Computed values

At the hybrid DFT (HSE06) level, CuThON [R3m] shows a calculated VBM–CBM gap of 3.21 eV.
According to hybrid DFT (HSE06), trigonal RaMg2Bi2 [P-3m1] has a calculated VBM–CBM gap of 0.85 eV.